crystal & case & theory & remark & effective correlation energy U [eV] \\
\hline
self-localized holes in the peroxide configuration (q = +2) in an amorphous In-Ga-O network with 1 In to every 2 Ga & on atoms up to a few Å from a valence-band-edge O atom initially bound to Ga at 1.80 Å and to In at 2.13 and 2.20 Å & hybrid DFT (HSE06) & a learned potential made the glass; not checked against measurements, and a related check on crystals missed; a single hole may be bound too weakly; one site in one model & -0.70 \\